First-principles data

zinc blende ZnS, +2% equibiaxial strain in (001) by GW (G0W0 from PBE) → computed band gap Eg 3.33 eV [measured: unstrained ZnS (sphalerite, F-43m): band gap 3.7 eV (0 K)]
NiP2O6 [P-1] by HSE06 → computed band gap Eg 5.07 eV
orthorhombic Hf2ScKO6 [Amm2], at a pressure of 10 GPa by PBE → computed band gap Eg 3.50 eV
SnWO5 [I4mm] by HSE06@PBE → computed band gap Eg 4.03 eV